bare Ru(0001) slab, reaction Ru(tmm)(CO)3 → Ru(tmm)(CO)3* (between the inhibitors; Ru(tmm)(CO)3 = tricarbonyl(trimethylenemethane)ruthenium) at a full inhibitor layer of trimethylamine (bound by NMe3 → C3H8N* + ½ H2; 3.2 per nm²), less one molecule per cell,, 1.57 nm² cell, gas at 10 Pa by transition-state theory on optB88-vdW//r²SCAN+rVV10 (remark: not checked against measurements; from a constrained structure, not a true saddle; the top may be a constrained point on the way into the layer; with estimated vibrations) -> log10(k/s⁻¹) from the adsorbed state at 250 °C 10.3
loss of GeH3⁺ from gaseous Zr(GeH3)Cl3⁺ to leave neutral ZrCl3 by ωB97M-V//ωB97X-D3(BJ) (remark: not checked against measurements) -> dissociation energy D_0 1.32 eV